First-principles data

Interstitial Ge (Geᵢ) in vanadium aluminum carbide (V₂AlC) (space group P6₃/mmc) was studied in optB86b-vdW on r²SCAN geometries (remark: not checked against measurements), where its solution energy (against bulk Ge) equals 3.32 eV. Within r²SCAN, In incorporated on the Si sublattice (InSi) in pentatitanium trisilicide (Ti₅Si₃) (space group P6₃/mcm) (remark: not checked against measurements) is found to have a solution energy (against bulk In and bulk Si) of 2.24 eV. Within RPBE on r²SCAN geometries, interstitial Ti in IrO2 (space group P42/mnm) (remark: not checked against measurements) is found to have a solution energy (against bulk Ti) of -1.50 eV. Na incorporated on the Mo sublattice (NaMo) in molybdenum mononitride (MoN) (space group Pnma) was studied in r²SCAN (remark: not checked against measurements; the perfect host can distort, which makes this less sure), where its solution energy (against bulk Na and bulk Mo) equals 0.76 eV. Within RPBE on r²SCAN geometries, an additional silicon atom in the amorphous TaB₂ matrix (initially placed in the largest voids and relaxed, averaged over sites) (remark: not checked against measurements; a learned potential made the glass) is found to have a solution energy (against bulk Si) of 1.01 eV. Within optB86b-vdW on r²SCAN geometries, vanadium incorporated on the Ti sublattice in dititanium nitride (Ti₂N) (space group P4₂/mnm) (chemical-potential range limited by precipitation of the pure elements or by vacancies forming spontaneously, without other compounds as competing phases) (remark: not checked against measurements) is found to have a solution energy (Ti-rich, V from bulk V) of 0.65 eV and a solution energy (N-rich, V from bulk V) of -1.52 eV. Interstitial I (Iᵢ) in ruthenium monosilicide (RuSi) (space group Pm-3m) (most stable configuration, I on the site of a displaced Si atom, 8 Ru and 7 Si neighboring I, host Si left off lattice positions, relative to I2 gas) was studied in RPBE on rescaled r²SCAN geometries (remark: not checked against measurements; the small cell strains the interstitial, raising its energy), where its solution energy (without zero-point energy) equals 11.56 eV and its solution energy (with zero-point energy from r2SCAN) equals 11.59 eV. One CO molecule in vitreous As₂Se₃ (most favorable site in one cell, center to nearest glass atom 2.67 Å before insertion, shortest contact after insertion 3.16 Å for C–Se) was studied in r²SCAN+rVV10 (remark: not checked against measurements; a learned potential made the glass), where its solution energy (from the free gas, negative if bound) equals -0.10 eV and its zero-point correction to the solution energy equals 0.03 eV.